Computed values

Crystal & Space group & System & Theory & Work function Φ [eV] \\
\hline
tetragonal intermetallic ScHfCu & P4/nmm & (100)-oriented surface, d_slab = 7.8 Å & rev-vdW-DF2 & 3.69 \\
Ca2Cu2Ga & Immm & (100) surface, 8.5 Å film & LDA & 2.94 \\
rhombohedral intermetallic BaPt3 & R-3m & (11-20)-oriented surface, d_slab = 9.1 Å & HSE06 & 3.64 \\
intermetallic NbIr & - & thin (001)-oriented layer, thickness of about 10 Å, with substitution of the outermost Nb by V & HSE06 & 4.41 \\